Computed values

1. SiO2 on Si(001) (model 3), O atom (bonded to 2 Si at 1.62 to 1.64 Å with an angle of 144°; 4.1 Å from the defect's centre; 0.6 Å into the amorphous SiO2 from the interface) at a Si vacancy with added H (charge 0; spin moment 1 μB; 3.0 Å into the Si from the interface) in a stack: HSE06 (remark: one small model of the interface; atoms move off their sites) ground-state intrinsic atomic orbital (IAO) charge on the oxygen atom -0.90 e
2. amorphous HfO2 on an amorphous SiO2 substrate, O atom (bonded to 1 Si at 1.64 Å and 2 Hf at 2.30 to 2.31 Å; 3.3 Å from the defect's centre; 0.9 Å into the amorphous HfO2 from the interface) at interstitial H (charge +1; 0.9 Å into the amorphous SiO2 from the interface) in a stack: HSE06 (remark: one small model of the interface) ground-state intrinsic atomic orbital (IAO) charge on the oxygen atom -0.89 e
3. amorphous Al2O3 on an amorphous InGaZnO4 substrate, O atom (bonded to 2 Al at 1.69 to 1.82 Å and 1 Ga at 1.84 Å; 3.2 Å from the defect's centre; 0.1 Å into the amorphous Al2O3 from the interface) at an O vacancy with added F (charge +1; 0.7 Å into the amorphous Al2O3 from the interface) in a stack: HSE06 (remark: one small model of the interface; includes a wider rearrangement of the stack) ground-state intrinsic atomic orbital (IAO) charge on the oxygen atom -0.85 e